Formula & Space group & Method & Optical dielectric constant (real part, 633 nm) & Imaginary part of the dielectric function at 633 nm \\
\hline
Ga$_{3}$Bi intermetallic & P6$_{3}$/mmc & r2SCAN & -28 & 31 \\
Ca$_{2}$LaIr$_{2}$ intermetallic & Immm & r2SCAN & 4.1 & 18 \\